Task: estimate the r2SCAN on HSE06 geometries result for interstitial N in 4H-SiC (P63mc) (4H polytype, charge 0, spin 1/2, about Cs symmetry, nucleus: C with 4 Si at 1.84 to 1.89 Å, 3.83 Å from the atom with the most spin) (remark: in a test radical the isotropic part was over 25% off the all-electron value).
Answer: isotropic ¹³C hyperfine coupling a 13.8 MHz and axial ¹³C hyperfine coupling b (A∥ = a + 2b) 1.79 MHz

Task: estimate the optB88-vdW//rev-vdW-DF2 result for SiHI₃(ads) → SiI₃(ads) + H(ads) on Si-terminated TaSi₂(101̄2) (remark: not checked against measurements).
Answer: reaction energy (each species adsorbed separately) -1.07 eV